Crystal	Space group	Method	Result
orthorhombic Sn4SiGe3O16	Pmm2, no. 25	DFT (PBE)	mean nearest-neighbour (NN) distance of silicon for a coordination number of 6 1.868 Å
monoclinic Sn2TiSiO8	Pm, no. 6	DFT (PBE)	mean nearest-neighbour (NN) distance of silicon for a coordination number of 6 1.867 Å; mean nearest-neighbour (NN) distance of titanium for a coordination number of 6 1.988 Å
Ge2SnSiO8	Pm	DFT (PBEsol)	mean nearest-neighbour (NN) distance of silicon for a coordination number of 6 1.827 Å; mean nearest-neighbour (NN) distance of tin for a coordination number of 6 2.033 Å
Pb2SnSiCl12	C2	PBE+D3(BJ)	mean nearest-neighbour (NN) distance of silicon for a coordination number of 6 2.241 Å; mean nearest-neighbour (NN) distance of tin for a coordination number of 6 2.472 Å
orthorhombic Ta3Nb2Si4C	Imm2, no. 44	DFT (PBEsol)	mean nearest-neighbour (NN) distance of silicon for a coordination number of 6 2.689 Å
orthorhombic Sn2SiGeO8	Cmmm, no. 65	DFT (PBEsol)	mean nearest-neighbour (NN) distance of silicon for a coordination number of 6 1.827 Å
monoclinic SiGeS2Se2	P21/m, no. 11	PBE+D3(BJ)	mean nearest-neighbour (NN) distance of silicon for a coordination number of 6 2.395 Å